Calculated properties

When RbSb2 (110) (C2/m, No. 12) (film 4.0 angstroms in thickness) is calculated with r²SCAN, the surface energy σ is 0.3 J m⁻².

When the (110) surface of Y5P4S (I4/m) (12.5 Å film) is calculated with GGA-PBEsol, the surface energy σ is 1.4 J m⁻².

When orthorhombic In2W3O12 (100) (film 13.5 angstroms in thickness) is calculated with r2SCAN+D3(BJ), the surface energy σ is 0.5 J m⁻².

We ran r2SCAN+SOC on CmPd3 (111) (Pm-3m, No. 221) (film 4.7 angstroms in thickness) (remark: not the ground state; doubtful: it includes the strain energy of another functional's geometry) and found that its surface energy σ is 1.3 J m⁻².

We ran r²SCAN on Mg3Bi2 (0001) (R-3c, No. 167) (film 8.6 angstroms in thickness) and found that its surface energy σ is 0.5 J m⁻².

When Hf2Nb2Zn (110) (I4/mmm, No. 139) (film 4.7 angstroms in thickness) is calculated with PET-OMAD-S (machine-learned potential), the surface energy σ is 1.8 J m⁻².

When ErV2Ga4 (101) (I4/mmm, No. 139) (film 4.0 angstroms in thickness) is calculated with r²SCAN, the surface energy σ is 1.4 J m⁻².

We ran MACE-MPA-0 (machine-learned potential) on RuIr2NiAl4 (110) (P4mm, No. 99) (film 8.4 angstroms in thickness) and found that its surface energy σ is 2.0 J m⁻².

We ran MACE-MPA-0 (machine-learned potential) on trirutile Cr2WO6 (100) (film 4.6 angstroms in thickness) (remark: not the ground state) and found that its surface energy σ is 1.3 J m⁻².

When Ti3Ag (100) (P4/nmm, No. 129) (film 8.6 angstroms in thickness) is calculated with PET-OMAD-S (machine-learned potential), the surface energy σ is 1.9 J m⁻².

We ran HSE on Hf4MoPd (110) (P4/mmm, No. 123) (film 9.4 angstroms in thickness) (remark: doubtful: it includes the strain energy of another functional's geometry) and found that its surface energy σ is 1.8 J m⁻².

We ran r²SCAN on the (110) surface of Fe2CoPt2Ni (P4mm) (7.5 Å film) and found that its surface energy σ is 2.2 J m⁻².

When BaMgZnGa2 (100) (I-4m2, No. 119) (film 6.8 angstroms in thickness) is calculated with PET-MAD-S 1.6 (machine-learned potential), the surface energy σ is 0.9 J m⁻².

We ran PET-OMAD-S+D3(BJ) (machine-learned potential) on the (11-20) surface of CaMg2PBi (P3m1) (8.9 Å film) and found that its surface energy σ is 0.9 J m⁻².

When the (11-20) surface of Nb4InB2P (P-6m2) (4.9 Å film) is calculated with PET-OMAD-S (machine-learned potential), the surface energy σ is 2.6 J m⁻².

We ran r²SCAN on ordered In0.5Ga0.25Al0.25Te (100) (C2, No. 5) (film 7.0 angstroms in thickness) and found that its surface energy σ is 0.3 J m⁻².